trigonal Hf₃S₄Se₂ [No. 157], neutral S-on-Se antisite defect, 27-atom cell, from the pure elements by DFT (LDA) (remark: doubtful: it includes the strain energy of another functional's geometry) => defect formation energy -0.50 eV
MoNi3 [P63/mmc], neutral Mo vacancy, 24-atom cell by DFT-PBEsol => density of states within about 0.4 eV of the Fermi level 0.872 states/eV per atom
triclinic Ni₁₂P₅ [No. 2] by r²SCAN+rVV10 => density of states within about 0.4 eV of the Fermi level 0.528 states/eV per atom
monoclinic CrCuGeS₄ [No. 12] by PBEsol+U => largest spin moment on one atom 3.137 μB
Ba3Sr2In4 [P-3m1] by r²SCAN+D3(BJ)-ATM => density of states within about 0.2 eV of the Fermi level 0.694 states/eV per atom
tetragonal uranium oxysulfide (100) [No. 129], 3.7 Å film by DFT-HSE06 (remark: doubtful: it includes the strain energy of another functional's geometry) => surface energy 0.44 J/m²
rhombohedral neodymium oxyfluoride (0001), 13.0 Å film by DFT-PBEsol (remark: doubtful: the run may have ended in a false, metastable or unconverged electronic or spin state) => electron affinity 3.83 eV
trigonal Ge₉Si₇ [No. 156], substitutional In on the Ge site (site 6 of 9), 1 in 27 by DFT-HSE06 (remark: doubtful: it includes the strain energy of another functional's geometry) => substitution energy 1.13 eV
L21 InCu₂Ce (110), 7.0 Å film by DFT-PBEsol => mean distance to the nearest neighbour 2.766 Å, distance between the film's outermost nuclei 4.852 Å, shortest distance between two atoms 2.731 Å
A15 Mo3Ge [Pm-3n] by DFT-PBEsol => energy of formation -0.20 eV per atom [expt.: formation enthalpy = -21 kJ/mol, or -0.0544 eV/atom]
orthorhombic RhCo₇ [No. 44] by DFT-r2SCAN => calculated band gap 0.00 eV
rhombohedral Cu₃Ag (112̄0) [No. 166], 5.3 Å film by r²SCAN+D3(BJ)-ATM (remark: doubtful: it includes the strain energy of another functional's geometry) => surface energy 1.61 J/m²
tetragonal NiCo₃La₂Si₄ [No. 115], neutral Co vacancy (site 3 of 3), 30-atom cell by HSE03 => density of states within about 0.4 eV of the Fermi level 0.427 states/eV per atom, spin polarisation near the Fermi level 8.34 %, net spin moment of the cell 11.9 μB, largest spin moment on one atom 1.637 μB
rhombohedral Zn₇Ta₆ (101̄1) [No. 166], 4.3 Å film by r²SCAN+SOC => work function 4.16 eV
TiAgCu4 [F-43m] by DFT (LDA) => density of states within about 0.4 eV of the Fermi level 0.611 states/eV per atom
BiRuF6 [R-3], Ti substituting for Ru, 1 in 4 by DFT (LDA) => net spin moment of the cell 2 μB, largest spin moment on one atom 0.625 μB